The (12-32) surface plane of H3KO4Ti (R3) was studied in DFT (r2SCAN) (remark: perhaps lowered by a distortion), where its surface energy per unit area equals 0.37 J/m2.
CsC7Bi3 (Pc) was studied in DFT (r2SCAN), where its mean atomic volume equals 22.2 Å3/atom.
Ca3GeO6 (Pnma) was studied in r2SCAN+rVV10, where its formation energy equals -2.63 eV atom⁻¹.
Within DFT (r2SCAN), SeZr (P4/nmm) is found to have a mean atomic volume of 20.9 Å3/atom.